Calculated properties

We ran r2SCAN+SOC on the (10-10) surface plane of Hf2NbC3 [#164] (5.6 Å film) (remark: doubtful: it includes the strain energy of another functional's geometry) and found that its surface energy is 3.6 J m-2. When neutral C at an interstitial site in Mg3ZrPt2 [#26] (24-atom cell) is calculated with DFT-r2SCAN, the electronic density of states near the Fermi level (within about 0.4 eV) is 0.396 states/eV per atom. When a sheet of CaThI6 [#12] (1 layer) is calculated with HISS+SOC, the calculated smallest direct gap is 3.861 eV. When neutral H at an interstitial site in Cu2HgI4 (copper tetraiodomercurate) [#111] (28-atom cell, from the pure elements) is calculated with DFT-r2SCAN, the formation energy E_f is 1.1 eV.